Mn2Pd3Ni3 (space group Pmmm) by GAM => calculated band gap 0.00 eV
HfMo3Se2Te6 (space group P3m1), -2.4% uniaxial strain along [0001] by v2-sregTM => calculated band gap 0.00 eV